Compound & Space group & Case & Method & Remark & Result \\
\hline
Sc$_2$HfIn$_3$ & No. 123 & - & TPSS & doubtful: the cells may be in different spin or electronic states, so their differences needn't come from the stated change & electronic DOS in a window of about ±0.4 eV centered on the Fermi energy 0.846 states/eV per atom \\
ordered V$_5$In$_{0.5}$Ga$_{0.5}$ & No. 12 & - & optB88-vdW & - & electronic DOS in a window of about ±0.4 eV centered on the Fermi energy 1.010 states/eV per atom \\
Sc6NiRu2Ir3 & C2/m & - & GGA-PBEsol & doubtful: it relaxed to a cell whose proportions differ from the given one's by over 8% & electronic DOS in a window of about ±0.4 eV centered on the Fermi energy 0.348 states/eV per atom; G$_{Hill}$ 77.63 GPa; Young's modulus E in the Hill approximation 201.3 GPa; highest zone-center phonon frequency of the computed cell 296.2 1/cm; energy relative to the composition-weighted average of Sc$_2$RuIr and Sc$_2$NiIr in their P4/mmm forms -19.96 meV per atom; ν (Hill average) 0.297 \\
La$_5$YAu$_4$Hg$_2$ & No. 107 & - & GGA-PBEsol & - & electronic DOS in a window of about ±0.4 eV centered on the Fermi energy 0.931 states/eV per atom; G$_{Hill}$ 19.27 GPa; Young's modulus E in the Hill approximation 53.00 GPa; elastic constant C$_{11}$ 102.9 GPa; elastic constant C$_{12}$ 50.95 GPa; elastic constant C$_{13}$ 60.17 GPa \\
In$_2$Al$_4$N$_5$P & No. 156 & in the Ga$_2$Al$_4$N$_5$P lattice & HSE & - & electronic DOS in a window of about ±0.4 eV centered on the Fermi energy 0.036 states/eV per atom \\
Ta$_2$NbPt$_3$Al$_6$ & No. 65 & - & MS2 & - & electronic DOS in a window of about ±0.4 eV centered on the Fermi energy 0.444 states/eV per atom \\
VPtSi & No. 62 & - & GGA-PBEsol & not the ground state & electronic DOS in a window of about ±0.4 eV centered on the Fermi energy 0.725 states/eV per atom; DOS spin polarization near E$_F$ 29.03 %; maximum local spin moment 0.802 μ_B \\
ordered GeTe$_{0.25}$S$_{0.25}$Se$_{1.5}$ & No. 156 & - & r2SCAN+rVV10 & - & electronic DOS in a window of about ±0.4 eV centered on the Fermi energy 0.282 states/eV per atom; G$_{Hill}$ 15.70 GPa; Young's modulus E in the Hill approximation 41.03 GPa; highest zone-center phonon frequency of the computed cell 311.6 1/cm; ν (Hill average) 0.307 \\
Ca4Rh2NiPdZn2 & Cm & - & AM05 & - & electronic DOS in a window of about ±0.4 eV centered on the Fermi energy 0.482 states/eV per atom \\
Rh$_2$Cu$_3$ & No. 12 & - & GGA-PBEsol & - & electronic DOS in a window of about ±0.4 eV centered on the Fermi energy 0.818 states/eV per atom \\
Sr8RuIr3 & Pm-3m & +2% uniaxial strain along [111] & WC & - & electronic DOS in a window of about ±0.4 eV centered on the Fermi energy 0.767 states/eV per atom \\
Al$_3$N$_2$P & No. 156 & +3% shear deformation between [0001] and [11$\bar{2}$0] & r²SCAN & - & electronic DOS in a window of about ±0.4 eV centered on the Fermi energy 0.035 states/eV per atom; energy relative to the unstrained structure 2.573 meV per atom; σ$_{shear}$ 2.071 GPa \\